Within r2SCAN+rVV10, Pnma Ni2Si(100) on Im-3m W(110), fit 3 is found to have a work of interfacial separation of 4.78 J/m², a shortest distance across the interface of 2.31 angstrom and a contact potential difference Φ(Ni₂Si) − Φ(W) of -0.424 eV.

The (100) surface of BaCu2O2 in I41/amd was studied in r²SCAN, where its surface energy equals 0.65 J/m².

YNi₂ (111) [Fd-3m] deposited on Ba₂PbO₄ (001) [I4/mmm] was studied in r2SCAN+rVV10 (remark: this method failed a lab check: work of separation), where its work of interfacial separation equals 2.48 J/m².

Within r2SCAN+rVV10, LaOS (201) [Cmce] deposited on Si (110) [Fd-3m] is found to have a work of interfacial separation of 1.76 J/m², a shortest distance across the interface of 1.65 angstrom and an interface dipole (ID) of -1.22 eV.

Within a dielectric-dependent hybrid + SOC, the interface of AgNbO₃ with BiAl₀.₂₅Sc₀.₇₅O₃, coherently strained to (001)-oriented LaAl₀.₇₅Sc₀.₂₅O₃ is found to have a valence band lineup (AgNbO₃ measured from BiAl₀.₂₅Sc₀.₇₅O₃) of 0.0271 eV, a calculated Eg(AgNbO₃) of 2.03 eV and a calculated Eg(BiAl₀.₂₅Sc₀.₇₅O₃) of 3.45 eV.

Within a dielectric-dependent hybrid + SOC, LaAl0.5Ga0.5O3/NaTaO3 on NaTaO3(001) (remark: this method failed a lab check: barrier for electrons) is found to have a conduction band lineup (NaTaO₃ measured from LaAl₀.₅Ga₀.₅O₃) of -1.54 eV.

a film of MoS₂ (0001) [P6₃/mmc] on CdCN₂ (11-20) [R-3m] was studied in r2SCAN+rVV10 with HSE06 band edges, where its valence band lineup (MoS₂ measured from CdCN₂) equals -0.409 eV and its conduction band lineup (MoS₂ measured from CdCN₂) equals -2.56 eV.

Rh (001) deposited on TiO₂ (101) (rutile type) was studied in r2SCAN+rVV10, where its metal–substrate distance equals 1.57 angstrom.

Within r2SCAN+rVV10 with HSE06 band edges, a film of GaSe (0001) [P-6m2] on SnO₂ (100) [P4₂/mnm] is found to have a valence band lineup (GaSe measured from SnO₂) of 3.04 eV and a conduction band lineup (GaSe measured from SnO₂) of 1.96 eV.

Within HSE, Be₄OS₃ in Pmn2₁ is found to have a calculated bandgap energy of 4.85 eV.

Within r2SCAN+rVV10, P63/mmc Ti2GaN(0001) on P6/mmm TaB2(10-11) is found to have a work of interfacial separation of 4.88 J/m², a shortest distance across the interface of 2.23 angstrom and a contact potential difference Φ(Ti₂GaN) − Φ(TaB₂) of 0.345 eV.

ScGe (001) [Cmcm] deposited on Zn₂PN₃ (100) [Cmc2₁] was studied in r2SCAN+rVV10 (remark: this method failed a lab check: work of separation), where its work of interfacial separation equals 1.79 J/m².